Computed values

According to DFT-LDA, substitutional Ta on the Sc site in ScAl2 [P6_3/mmc, hexagonal] (on 1 of 12 sublattice sites) has a density of states N(E) averaged over approximately EF ± 0.4 eV of 0.572 states/eV per atom.

At the vdW-DF level, Au2In3 [P63/mmc] (remark: doubtful: it includes the strain energy of another functional's geometry) shows an E_form of -0.09 eV per atom.

According to r²SCAN+SOC, Sc2HfZr3Zn6 [I4mm, tetragonal] (remark: doubtful: it includes the strain energy of another functional's geometry) has a mixing energy relative to ScZr2Zn3 and ScHf2Zn3 in the P4/mmm structure of -0.076 meV atom⁻¹.

At the OFR2 level, substitutional Ta on the Zr site (13-fold site) in Zr6CoIn2 [P-62m, hexagonal] (on 1 of 18 sublattice sites) shows a density of states N(E) averaged over approximately EF ± 0.4 eV of 1.111 states/eV per atom.

At the HSE level, substitutional Hf on the W site in TiWCo3Al3 [P-4m2, tetragonal] (on 1 of 4 sublattice sites) (remark: doubtful: it includes the strain energy of another functional's geometry) shows a substitutional energy of -0.49 eV.

According to r²SCAN, a (010)-oriented Cu3GeO4 surface [Pmn2_1, orthorhombic] (10.9 Å thin film) has a workfunction of 5.02 eV.

At the TASK level, a (110)-oriented RbKNaSb surface [F-43m, cubic] (14.4 Å thin film) (remark: doubtful) shows a computed band gap of 1.44 eV.

At the r²SCAN level, antiperovskite Ba3SnO [Pm-3m, cubic] shows a compression modulus of 41 GPa.

At the HSE level, the (10-10) surface of Au2Cu [P-62m] (6.5 Å film) (remark: doubtful: it includes the strain energy of another functional's geometry) shows a γ_surf of 1.03 J m⁻².

At the r²SCAN+rVV10 level, TaCrP [P31m, trigonal] shows a density of states N(E) averaged over approximately EF ± 0.4 eV of 0.654 states/eV per atom.

At the r²SCAN level, substitutional Cd on the Zn site (site 1 of 2) in Zn3Ta2O8 [C2/c, monoclinic] (on 1 of 6 sublattice sites) shows a cell parameter a of 8.932 Å, a b-axis lattice constant of 8.430 Å, a unit-cell edge length c of 9.624 Å, a mean distance between the dopant and its 4 nearest neighbours of 2.132 Å and a change in cell volume per atom of 3.417 %.

According to r²SCAN+SOC, ScHfN2 [R-3m] has a density of states N(E) averaged over approximately EF ± 0.2 eV of 0.221 states/eV per atom and a mean Fermi velocity ⟨vF⟩ of 8.792 10⁵ m/s.

At the r²SCAN level, a (0001)-oriented hexagonal niobium disilicide surface (11.0 Å thin film) shows a γ_surf of 2.42 J m⁻².

According to r²SCAN+rVV10, a (110)-oriented ZrPbO4 surface [I4_1md, tetragonal] (7.4 Å thin film) has a computed band gap of 1.70 eV.

According to r²SCAN+D3(BJ), a neutral Pd-on-Au antisite (site 2 of 5) in VPd3Au12 [P4/mmm] (32-atom cell) (remark: doubtful: the average over energy may be far from the value at the Fermi level itself, and can even change the other way) has a density of states N(E) averaged over approximately EF ± 0.4 eV of 0.455 states/eV per atom.

According to vdW-DF3-opt2, a neutral missing Ca atom (7-fold site) in Ca4Cu [P-1, triclinic] (30 atoms per supercell) has a density of states N(E) averaged over approximately EF ± 0.4 eV of 0.996 states/eV per atom.